[DFT (PBEsol)] PdAsS in P213, no. 198, (001) surface plane, 8.9 Å film: electronic DOS in a window of about ±0.2 eV centered on the Fermi energy = 0.411 states/eV per atom
[r2SCAN meta-GGA] intermetallic TaAlCo4 in F-43m, no. 216: electronic DOS in a window of about ±0.4 eV centered on the Fermi energy = 1.203 states/eV per atom
[r2SCAN+rVV10] molybdenum diphosphide in Cmc21, no. 36: electronic DOS in a window of about ±0.2 eV centered on the Fermi energy = 0.157 states/eV per atom
[r2SCAN+SOC] LaPtPdIn in P-6m2 (remark: doubtful: it includes the strain energy of another functional's geometry): E_form = -0.94 eV/atom
[r2SCAN meta-GGA] InGa4AlAs3N3 in P1, no. 1: cell volume per atom = 16.8 Å^3/atom
[PBEsol+DMFT] intermetallic HfNi15Mn16 in Fm-3m, no. 225: largest long-lived d-shell local moment in the paramagnetic state = 3.628 Bohr magnetons, max. d-shell μ_inst = 3.762 Bohr magnetons
[mBEEF] intermetallic Mn3Au4 in I4/mmm, no. 139, vanadium incorporated on the Mn sublattice (14-fold site), 1 in 15 (remark: not the ground state; doubtful: it includes the strain energy of another functional's geometry): substitutional energy = 0.19 eV
[r2SCAN meta-GGA] SnGe7Si4 in Pm, no. 6, point defect V_Ge (q = 0) (site 4 of 7), 24-atom cell: mean outward relaxation of the nearest neighbours around the defect = -0.156 Å, maximum host-atom displacement Δr_max = 0.375 Å
[HSE06 hybrid DFT] intermetallic WIr, film with its surfaces parallel to the (110) planes, about 8 Å thick, with Al for the outermost Ir: calculated energy gap = 0.00 eV
[r2SCAN meta-GGA] intermetallic Hf4CuGa in P4/mcc, no. 124: electronic DOS in a window of about ±0.4 eV centered on the Fermi energy = 1.039 states/eV per atom
[r2SCAN meta-GGA] intermetallic Cr3Pd7 in C2/m, no. 12, (110) surface plane, 14.9 Å film (remark: not the ground state): total magnetic moment per atom = 1.10 μ_B/atom
[r2SCAN meta-GGA] Pb5Sn2Se6Te in P1, no. 1, point defect V_Se (q = 0) (site 6 of 6), 28-atom cell, from the pure elements (remark: doubtful: it includes the strain energy of another functional's geometry): formation enthalpy = 2.35 eV
[r2SCAN+rVV10] tungsten hafnium sulfide (WHfS4) in C2/m, no. 12: E_form = -1.18 eV/atom
[DFT (PBEsol)] intermetallic Ti3CuGa3 in C2/m, no. 12: bulk modulus B = 131 GPa
[HISS] ordered In0.25Ga0.75 in I4/mmm, no. 139, (100) surface plane, 6.1 Å film (remark: doubtful): electronic DOS in a window of about ±0.2 eV centered on the Fermi energy = 0.318 states/eV per atom
[HSE12s] cobalt zirconium silicide (Co2ZrSi2) in I4/mmm, no. 139: electronic DOS in a window of about ±0.4 eV centered on the Fermi energy = 0.288 states/eV per atom